Calculated properties

[optB88-vdW] ordered Hf₀.₅Zr₀.₅TiN(100) surface [No. 65], thickness t = 10.4 Å: electron work function = 3.67 eV
[PBEsol] WMn(010) surface [No. 65], thickness t = 6.4 Å: electron work function = 4.85 eV
[WC] MnFeNi(100) surface [No. 107], thickness t = 3.6 Å: electron work function = 3.87 eV
[PBEsol] MnPtSb(110) surface [No. 216], thickness t = 11.0 Å: electron work function = 4.45 eV